DFT results

- SiO$_{2}$(101) (α-cristobalite, single SiOH: 4.9 nm⁻²), C atom (in C9H17N2O3Zr; bonded to H, 2 C and Zr; C-C 1.42 to 1.49 Å, C-Zr 2.43 Å; one of 2 alike) of the adsorbed product of the step O-Zr(C5H5)(NMe2)2* + O3 → O-Zr(NMe2)2(C5H5O3)* (earlier: ZrCp(NMe2)3 binds at O-H and loses NMe2 as HNMe2), coverage 0.61 per nm²: r2SCAN+rVV10 (remark: the product may have lower forms) bond length d(C-H) 1.08 angstrom, vertical position with respect to the top non-H surface atom prior to adsorption 2.2 angstrom
- ($\bar{1}$11)-oriented monoclinic ZrO$_{2}$ after surface hydroxylation (4.5 × 10¹⁴ OH/cm² in bridging sites), C atom (bonded to 2 H, C and Si) of intact adsorbed (3-aminopropyl)triethoxysilane, coverage 0.75 per nm²: r2SCAN+rVV10 (remark: a bond of the surface opens) bond length d(C-H) 1.10 angstrom, d(C–C) 1.53 angstrom, bond length d(C-Si) 1.86 angstrom, vertical position with respect to the top non-H surface atom prior to adsorption 4.2 angstrom
- Ru(0001), with a quarter layer of O in hcp hollows (2×2), C atom (bonded to H, 2 C and Ni; one of 4 alike) of intact adsorbed NiCp2, coverage 0.99 per nm²: r2SCAN+rVV10 (remark: partly dissociated, with a bond stretched by over 18%) bond length d(C-H) 1.08 angstrom, minimum bond distance r$_{min}$(C–C) 1.40 angstrom, max. C-C bond distance 1.43 angstrom, bond length d(C-Ni) 2.30 angstrom, vertical position with respect to the top non-H surface atom prior to adsorption 2.6 angstrom
- bare Mo(110), C atom (bonded to 2 H, N and C; one of 6 alike) of intact adsorbed Ta(NtBu)(NEt2)3, coverage 0.65 per nm²: r2SCAN+rVV10 bond length d(C-H) 1.09 angstrom, bond length d(C-N) 1.48 angstrom, d(C–C) 1.52 angstrom, vertical position with respect to the top non-H surface atom prior to adsorption 3.0 angstrom
- hydroxylated monoclinic HfO2(-111), with 2.3 terminal OH and 2.3 bridging OH per nm², C atom (in C12H29N3Ta; bonded to 2 H, N and C; one of 4 alike) of the adsorbed product of the step O-H* + Ta(NtBu)(NEt2)3 → O-Ta(NtBu)(NEt2)2* + HNEt2, coverage 0.76 per nm²: r2SCAN+rVV10 (remark: the product may have lower forms) bond length d(C-H) 1.09 angstrom, bond length d(C-N) 1.48 angstrom, d(C–C) 1.52 angstrom, vertical position with respect to the top non-H surface atom prior to adsorption 1.5 angstrom
- Ir(111), with a quarter layer of O in fcc hollows (2×2), C atom (in C7H9; bonded to H and 2 C; C-C 1.39 to 1.44 Å) of the adsorbed product of the step Ru(EtCp)2 → Ru(EtCp)* + EtCp*, coverage 0.98 per nm²: r2SCAN+rVV10 (remark: the product may have lower forms) bond length d(C-H) 1.08 angstrom, vertical position with respect to the top non-H surface atom prior to adsorption 1.8 angstrom
- hydroxyl-covered hexagonal La$_{2}$O$_{3}$(0001) bearing 10.0 OH groups per square nanometer, C atom (in C2H6In; bonded to 3 H and In; one of 2 alike) of the adsorbed product of the step O-H* + InMe3 → O-InMe2* + CH4, coverage 0.83 per nm²: r2SCAN+rVV10 (remark: one of several forms of this termination; the surface is metastable, as it has a lower form; the product may have lower forms) bond length d(C-H) 1.09 angstrom, bond length d(C-In) 2.18 angstrom, vertical position with respect to the top non-H surface atom prior to adsorption 2.2 angstrom
- hydroxylated anatase TiO2(001), with 4.7 terminal OH per nm², C atom (in C11H24N3Zr; bonded to H, 2 C and Zr; one of 5 alike) of reacted ZrCp(NMe2)3 (turned into C11H24N3Zr (with H from the slab, on O)), coverage 0.78 per nm²: r2SCAN+rVV10 (remark: the real surface's full reconstruction is left out; other products may be lower) bond length d(C-H) 1.08 angstrom, minimum bond distance r$_{min}$(C–C) 1.41 angstrom, max. C-C bond distance 1.42 angstrom, bond length d(C-Zr) 2.52 angstrom, vertical position with respect to the top non-H surface atom prior to adsorption 3.7 angstrom